Crystal & Space group & Functional & ρ(300 K) [uOhm cm] \\
\hline
ScZnSn & P63/mmc & r2SCAN & 26.0 \\
ordered ZrTa0.5Nb0.5Ge & Immm & r2SCAN & 18.0 \\